First-principles data

Hf₂MgK₂Te₆ (No. 12) was studied in r²SCAN+rVV10, where its electrons per atom (filled shells, K 3p) equals 6.0, its band centre from the valence band top (filled shells, K 3p) equals -14.43 eV, its electrons per atom (filled shells, Hf 5d) equals 2.7, its electrons per atom (filled shells, Te 5s) equals 1.8, its band centre from the valence band top (filled shells, Te 5s) equals -10.78 eV and its electrons per atom (filled shells, Te 5p) equals 4.8.
Within r2SCAN, AuPdRhV (No. 99) is found to have an electrons per atom (filled shells, Au 5d) of 9.7 and a band centre from the Fermi level (filled shells, Au 5d) of -4.33 eV.
Ba3Rh2HfO9 (P-3m1) was studied in r2SCAN, where its electrons per atom (filled shells, Ba 5p) equals 5.9, its band centre from the Fermi level (filled shells, Ba 5p) equals -11.35 eV, its electrons per atom (filled shells, Rh 4d) equals 7.0, its band centre from the Fermi level (filled shells, Rh 4d) equals -3.68 eV, its electrons per atom (filled shells, Hf 5d) equals 1.9 and its band centre from the Fermi level (filled shells, Hf 5d) equals -4.23 eV.
AlCuY₂ (No. 225) was studied in r2SCAN, where its electrons per atom (filled shells, Y 4d) equals 2.1, its band centre from the Fermi level (filled shells, Y 4d) equals -1.97 eV, its electrons per atom (filled shells, Cu 3d) equals 9.7, its band centre from the Fermi level (filled shells, Cu 3d) equals -2.89 eV, its electrons per atom (filled shells, Al 3p) equals 2.6 and its band centre from the Fermi level (filled shells, Al 3p) equals -1.71 eV.
Within r2SCAN, Sc2Pd5Ge (Pbam) is found to have an electrons per atom (filled shells, Ge 4p) of 3.0 and a band centre from the Fermi level (filled shells, Ge 4p) of -4.09 eV.
In₁₁Mg₁₈ (No. 8) was studied in r2SCAN, where its electrons per atom (filled shells, In 5s) equals 1.4, its band centre from the Fermi level (filled shells, In 5s) equals -5.76 eV, its electrons per atom (filled shells, In 5p) equals 3.1 and its band centre from the Fermi level (filled shells, In 5p) equals -3.00 eV.
Within r2SCAN, PdY₂As₂ (No. 186) is found to have an electrons per atom (filled shells, Y 4d) of 1.9, an electrons per atom (filled shells, Pd 4d) of 9.3, a band centre from the Fermi level (filled shells, Pd 4d) of -3.71 eV, an electrons per atom (filled shells, As 4s) of 1.5, a band centre from the Fermi level (filled shells, As 4s) of -11.37 eV and an electrons per atom (filled shells, As 4p) of 4.0.
Within r²SCAN+rVV10, C19H14Cl3N2ORh (P-1) is found to have an electrons per atom (filled shells, C 2p) of 2.7, a band centre from the valence band top (filled shells, C 2p) of -5.13 eV, an electrons per atom (filled shells, O 2p) of 4.4, a band centre from the valence band top (filled shells, O 2p) of -6.31 eV, an electrons per atom (filled shells, Cl 3p) of 5.3 and a band centre from the valence band top (filled shells, Cl 3p) of -2.68 eV.
NbRb₂I₄Cl₂ (No. 12) was studied in r²SCAN+rVV10, where its electrons per atom (filled shells, Rb 4p) equals 6.0, its band centre from the valence band top (filled shells, Rb 4p) equals -10.83 eV, its electrons per atom (filled shells, Nb 4d) equals 3.7, its electrons per atom (filled shells, I 5p) equals 5.4, its band centre from the valence band top (filled shells, I 5p) equals -2.10 eV and its electrons per atom (filled shells, Cl 3p) equals 5.4.
Within r²SCAN+rVV10, Dy₄N₂Te₃ (No. 14) is found to have an electrons per atom (filled shells, Dy 5d) of 1.7, a band centre from the valence band top (filled shells, Dy 5d) of -2.46 eV, an electrons per atom (filled shells, N 2p) of 4.1, a band centre from the valence band top (filled shells, N 2p) of -2.24 eV, an electrons per atom (filled shells, Te 5s) of 1.7 and a band centre from the valence band top (filled shells, Te 5s) of -10.45 eV.
SrCuC₂O₆ (No. 2) was studied in r²SCAN+U, where its electrons per atom (filled shells, Cu 3d) equals 9.2, its band centre from the valence band top (filled shells, Cu 3d) equals -3.35 eV, its electrons per atom (filled shells, C 2p) equals 1.4, its band centre from the valence band top (filled shells, C 2p) equals -6.28 eV, its electrons per atom (filled shells, O 2p) equals 4.8 and its band centre from the valence band top (filled shells, O 2p) equals -3.43 eV.
Within r2SCAN, SnPdCoTi (No. 216) is found to have an electrons per atom (filled shells, Sn 5s) of 1.3, a band centre from the Fermi level (filled shells, Sn 5s) of -9.12 eV, an electrons per atom (filled shells, Sn 5p) of 3.2 and a band centre from the Fermi level (filled shells, Sn 5p) of -4.30 eV.
Within r2SCAN, AlNi₂La (No. 166) is found to have an electrons per atom (filled shells, Al 3p) of 2.4 and a band centre from the Fermi level (filled shells, Al 3p) of -2.80 eV.
UI₂F (No. 160) was studied in r²SCAN+rVV10, where its electrons per atom (filled shells, F 2p) equals 5.4 and its band centre from the valence band top (filled shells, F 2p) equals -7.35 eV.
PbCaTl₂I₆ (No. 146) was studied in r²SCAN+rVV10, where its electrons per atom (filled shells, I 5p) equals 5.4 and its band centre from the valence band top (filled shells, I 5p) equals -1.38 eV.
Within r2SCAN, GaCo₅Sc₁₂ (No. 71) is found to have an electrons per atom (filled shells, Sc 3d) of 1.9, a band centre from the Fermi level (filled shells, Sc 3d) of -1.42 eV, an electrons per atom (filled shells, Co 3d) of 8.0, a band centre from the Fermi level (filled shells, Co 3d) of -1.80 eV, an electrons per atom (filled shells, Ga 4s) of 1.3 and a band centre from the Fermi level (filled shells, Ga 4s) of -6.22 eV.